Ca_Ga near the Si3N4/GaN polar-face interfaces, at a depth of 3.0 Å in GaN, measured from interface 1 between its Ga face (0001) and Si3N4 by HSE06 hybrid DFT (remark: one site in one model; shallow levels aren't counted) -> stable charge with the Fermi level at the VBM of GaN 0.00 e, stable charge with the Fermi level at the CBM of GaN -1 e